Simulation summary

Calculations on oxygen vacancy near the a-Al2O3/a-InGaZn4O7 interface (2.6 Å into the amorphous InGaZn4O7 from interface 2, total charge +2, reaction: H in the O vacancy + H on a nearby anion → the vacancy + H2) with r2SCAN + transition-state theory with a kT/h prefactor (remark: one path at one site in one model; not checked against measurements) yield a log10(k_rev/s⁻¹) with zero-point energy correction at 125 °C of 8.1 and a log10(k_rev/s⁻¹) with zero-point energy correction at 400 °C of 10.3. Calculations on W(NtBu)2(NMe2)2 adsorbed on bare cubic TaN(100), distorted (intact molecule, surface coverage 0.65 nm^-2) with r2SCAN+rVV10 (remark: the thin slab distorts; the surface is metastable, as it has a lower form; at best metastable, as a reacted form is lower in r2SCAN+rVV10; a bond of the surface opens) yield a d_min(N_ads-Ta_surf) of 2.15 Å, a d_min(W_ads-N_surf) of 1.94 Å, a maximum change in W–N bond length upon adsorption of 0.264 Å and a maximum change in C–N bond length upon adsorption of 0.050 Å. With HSE06 ΔSCF on r2SCAN+rVV10 geometries, we obtain for a surface O atom (bonded to H and 2 Al, and to Al of the adsorbate; donating 2 H bonds to O; 0.2 Å above the adsorbate-free surface's top heavy atom) beside intact adsorbed AlMe2F on hydroxyl-terminated α-Al2O3(0001) at a bridging OH coverage of 15.3 nm⁻² (0.73 nm⁻² coverage) (remark: its lab check passed, but had no case like this) an O 1s core-level binding energy (CLBE, from the surface's pre-adsorption vacuum level, aligned to one measured peak) of 536.47 eV and an O 1s CLS relative to the substrate component of 2.31 eV. With LAK on r2SCAN geometries, we obtain for a Zn atom (bonded to 4 O at 1.93 to 2.04 Å) in amorphous InGaZnO4 of low density (5.53 g/cm³) (defect-free, quenched sample 8) (remark: such values missed their lab check; a learned potential made the glass) a ⁶⁷Zn NMR quadrupolar coupling parameter C_Q of 18.0 MHz. With r2SCAN+rVV10//rev-vdW-DF2, we obtain for Ti4O7 (P-1) (remark: not checked against measurements; open d shells are described poorly without a U) a harmonic formation enthalpy at 298 K relative to solid Ti and gaseous O2 at 1 bar of -3.320 eV/atom. Calculations on H atom elimination from TeH(SH) upon gas-phase electron capture to leave the Te(SH)⁻ anion with PBE0-D3(BJ)//ωB97X-D3(BJ) (remark: not checked against measurements) yield a thermochemical threshold at 0 K of 0.54 eV. Calculations on the reaction La-O + H2O → La-OH + H-O of one molecule with one La-O bond in La2Si2O7 with an amorphous structure (at one typical 2.64 Å bond of the attacked LaO8 unit, leaving-group O attached to 1 Si and 3 La, its other bonds at 94°, 98° and 113° to this one) with r2SCAN on r2SCAN+rVV10 geometries (remark: the same calculation in r2SCAN+rVV10 missed its lab check on reaction energies; a learned potential made the glass; other bonds change too; the search is unsure in glasses with a metal; the attacked bond doesn't fully break) yield a ΔE_rxn (vs. free molecule + empty glass, negative = favourable) of -0.04 eV. Calculations on the aqueous reaction Si(OH)(CH3)2(OSi(OH)3) + H2O → Si(OH)2(CH3)2 + Si(OH)4 (undissociated molecules at 1 mol/L in pure water, no explicit solvent) with r2SCAN-D4/SMD//B3LYP-D4 (remark: checked against only a few measurements) yield a free-energy change ΔG from reactants to products at 25 °C of 2.8 kJ/mol. Calculations on the band of the bend of OH bonded to Si (mixed with the motion of the slab's own bonds; 4 modes per cell) on (OH + H)/Si(100)-(2×1) with one pair on every dimer and all pairs oriented alike along the row (cell area 1.2 nm²) with r2SCAN+rVV10 yield an intensity-weighted band centre (harmonic) of 915 cm^-1 and a harmonic vibrational frequency upon H-to-D isotopic substitution of 669 cm^-1. With rev-vdW-DF2, we obtain for CCCHCHCCC adsorbed on Ru(0001) a d_min(C–Ru), adsorbate C to surface Ru of 1.97 Å, a maximum C–C bond distance in the adsorbate of 1.44 Å and a longest intra-adsorbate C-H bond length of 1.10 Å. With ωB97M-V//ωB97X-D3(BJ), we obtain for the gas-phase dissociation ZrCp(OH)2 → ZrCp(OH) + OH (remark: not checked against measurements) a D_0 of 5.51 eV. With scalar-relativistic MP2, we obtain for an isolated pair of neutral Zn and Sr atoms (lowest electronic state found, relative to the separate atoms) (remark: not checked against measurements) an interatomic potential at 0.4 Å of 3479.5 eV, an interatomic potential at 0.45 Å of 2485.8 eV, an interatomic potential at 0.5 Å of 1816.0 eV, an interatomic potential at 0.6 Å of 1035.6 eV, an interatomic potential at 0.7 Å of 569.0 eV and an interatomic potential at 0.8 Å of 327.6 eV. Calculations on the dissociation of adsorbed SiH2F2 into adsorbed SiHF2 and H on the Ni/Si-terminated NiSi(111) surface with harmonic transition-state theory on RPBE//rev-vdW-DF2 (remark: the reactant is unbound in this method, so this means little) yield a 200 °C forward rate constant, log10(k/s⁻¹) of 8.0, a 300 °C forward rate constant, log10(k/s⁻¹) of 8.6 and a 400 °C forward rate constant, log10(k/s⁻¹) of 9.0. With ωB97M-V//r2SCAN+rVV10, we obtain for the reaction O-H* + SiH3(NiPr2) → O-SiH3* + HNiPr2 (SiH3(NiPr2) = (diisopropylamino)silane) on methylated amorphous SiO2 with 2.8 Si-CH3/nm² and 1.4 OH/nm² (model of SiOCH) (1.45 nm² supercell) (remark: r2SCAN+rVV10 missed its lab check on barriers; one patch of a glass that a learned potential made; the slab may have a lower form) a ΔE‡ (from the adsorbed state) of 0.34 eV and an energy of the transition state with respect to the separated reactants of -0.46 eV. With CCSD(T)//ωB97X-D3(BJ), we obtain for the reaction IrCl3Br(g) → IrCl2Br(g) + Cl(g) (remark: not checked against measurements; a ground state's spin is unsure) a D_0 of 2.10 eV. Calculations on gaseous RuH(SiH3)(tmm)(CO)2 (tmm: trimethylenemethane) with ωB97X-D3(BJ) (remark: a species has a lower, rearranged form) yield a molecular dipole moment of 1.78 D. Calculations on a 3-atom Ti cluster on bare ZrN(100) (lowest form found, unreacted with the surface) with GGA-PBEsol (remark: the same calculation in r2SCAN+rVV10 missed its lab check) yield an average adatom–adatom binding energy per atom of the cluster, isolated-adatom reference (positive = attractive) of 0.78 eV, an adatom detachment energy (one atom, final state an isolated adatom) of 1.07 eV, an energy per atom relative to the bulk metal of 1.19 eV and an E_b = (E_slab + n E_atom − E_cluster/slab)/n of 4.63 eV. Calculations on N2 on Co/Si-terminated CoSi2(110) with rev-vdW-DF2 yield a d_min(N–Co), adsorbate N to surface Co of 1.84 Å and an adsorbate N–N bond length of 1.12 Å. With r²SCAN, we obtain for polar orthorhombic (Pca21) Hf0.5Zr0.5O2 with Ga on 12.5% of the cation sites and compensating vacancies on 3.12% of the O sites (stress-free, one quasi-random Hf14Zr14Ga4O62 cell, lowest unconstrained path found for polarization reversal in 32 formula units) (remark: not checked against measurements) a polarisation switching barrier of 67.3 meV per formula unit. With ωB97M-V//ωB97X-D3(BJ), we obtain for the gas-phase dissociative electron attachment e⁻ + CoHF2 → CoF2⁻ + H (remark: not checked against measurements) a thermochemical threshold at 0 K of -0.75 eV. With a collision-limit estimate on ωB97M-V//PBE0-D3(BJ), we obtain for the gas-phase reaction MgCl(NHMe) → MgCl + NHMe (remark: not checked against measurements) a common logarithm of an upper bound on the high-pressure-limit rate constant in s⁻¹ at 200 °C of -16.5, a common logarithm of an upper bound on the high-pressure-limit rate constant in s⁻¹ at 300 °C of -10.5 and a common logarithm of an upper bound on the high-pressure-limit rate constant in s⁻¹ at 400 °C of -6.3. With r2SCAN+rVV10, we obtain for O-deficient antipolar orthorhombic (Pbca) Hf0.75Zr0.25O2 with 4.69% of the O sites vacant, uncompensated (no applied stress, one SQS realization with cell contents Hf24Zr8O61) (remark: not checked against measurements) a shortest edge length of the pseudo-cubic unit cell of 5.001 Å, a middle pseudocubic lattice parameter of 5.035 Å and a longest pseudocubic axis of 5.225 Å. With r2SCAN+rVV10, we obtain for the reaction O-H* + Ru(C6H6)(chd) → O-Ru(chd)(C6H6·H)* (Ru(C6H6)(chd) = (benzene)(1,3-cyclohexadiene)ruthenium) on Mo native oxide, modeled as a-MoO3 with 4.1 OH/nm² (1.46 nm² supercell) (remark: this method missed its lab check on barriers; a lower path may exist; from a constrained structure, not a true saddle; its electronic state is in doubt; one patch of a glass that a learned potential made) a ΔE‡ (from the adsorbed state) of 2.34 eV and an energy of the transition state with respect to the separated reactants of 0.49 eV. Calculations on the gas-phase reaction ZnHEt → ZnH2 + C2H4 with ωB97M-V//PBE0-D3(BJ) (remark: not checked against measurements) yield a molar enthalpy of reaction, Δ_rH_m, at 298 K of 101.4 kJ/mol, a free energy change ΔG for the reaction at 298 K, 1 bar of 65 kJ/mol, a free energy change ΔG for the reaction at 500 K, 1 bar of 40 kJ/mol and a free energy change ΔG for the reaction at 700 K, 1 bar of 16 kJ/mol. Calculations on a two-atom system of uncharged Lu and Bi in free space (state: lowest found, ratio: interaction energy / unscreened nuclear repulsion energy) with scalar-relativistic r2SCAN (remark: not checked against measurements; lacks spin-orbit coupling, which matters here) yield a φ(r = 1.2 Å) of 0.00205, a φ(r = 1.3 Å) of 0.00148, a φ(r = 1.4 Å) of 0.00107, a φ(r = 1.5 Å) of 0.000769, a φ(r = 1.6 Å) of 0.000546 and a φ(r = 1.8 Å) of 0.000260. Calculations on Hf(OH)4(H2O)2(aq) + H⁺ + NCS⁻ = Hf(NCS)(OH)3(H2O)2(aq) + H2O (ligand, in any protonation state: thiocyanate) with PBE0-D3(BJ)/SMD//B3LYP-D4 with no outer waters and a literature proton hydration energy (remark: not checked against measurements, and ωB97M-V/SMD's mean absolute error on binding constants is 8.1 log units) yield a log K value for the reaction at 25 °C of 11.9. Calculations on a freestanding 0.62-nm-thick (111)-oriented thin film of Cu (Fm-3m) (3 layers of atoms, upper face decorated with ordered fluorine adatoms at an areal density of 9 nm⁻²) with r²SCAN yield a vertical distance of fluorine above the slab's uppermost atom of 1.32 Å and a minimum distance between adsorbed F and its nearest Cu neighbor of 1.96 Å. Calculations on nitrogen substituting for oxygen in amorphous indium gallium zinc oxide (In:Ga:Zn = 3:2:1) (at an O site originally bonded to Ga at 1.88 Å, Zn at 2.15 Å, In at 2.17 Å, Ga at 2.25 Å, Fermi level at the conduction band minimum, against ½N2 and ½O2) with HISS (remark: a learned potential made the glass; not checked against measurements, and a related check on crystals missed; a single hole may be bound too weakly; one site in one model) yield a formation energy in charge state 0 of 4.55 eV. With RPBE on rescaled r2SCAN geometries, we obtain for a neutral Zr vacancy in ZrB2 (P6/mmm) (removed Zr referred to the pure element) (remark: not checked against measurements) an E_form of 5.0 eV. Calculations on the gas-phase reaction Mo(iPrCp)2H2 + NH3 → Mo(iPrCp)2H(NH2) + H2 with PBE0-D3(BJ) (remark: not checked against measurements) yield a molar enthalpy of reaction, Δ_rH_m, at 298 K of 72.3 kJ/mol and an entropy of reaction at 298 K and 1 bar of -37 J/(mol K). With transition-state theory on RPBE with PBEsol's prefactor, we obtain for the Ru monomer on Mo(110) with a quarter of the first-layer atoms replaced by Cr (remark: not checked against measurements; the added element's arrangement is assumed; the prefactor is assumed, and may be tenfold off) an adatom-surface atom exchange rate per path at 25 °C of 3.4e-21 s⁻¹, an adatom-surface atom exchange rate per path at 100 °C of 1.3e-14 s⁻¹, an adatom-surface atom exchange rate per path at 250 °C of 4.3e-07 s⁻¹ and an adatom-surface atom exchange rate per path at 400 °C of 0.0062 s⁻¹. Calculations on one NO molecule in hydrogenated amorphous silicon carbonitride (SiCN:H) with 39% H (modelled as Si36N22C28H54) (at one cell's bottleneck, centred 1.97 Å from the nearest atom of the undisturbed glass, closest contact N to H 2.09 Å) with r2SCAN on r2SCAN+rVV10 geometries (remark: not checked against measurements; the glass is a bond-switching model; the search can miss sites where the gas takes an electron or reacts) yield an activation energy of permeability (peak of the lowest-barrier path across the glass, gas-phase reference) of 0.39 eV and an overall diffusion barrier along the optimal minimum-energy path (MEP) through the glass, referenced to the lowest-energy site of 0.43 eV.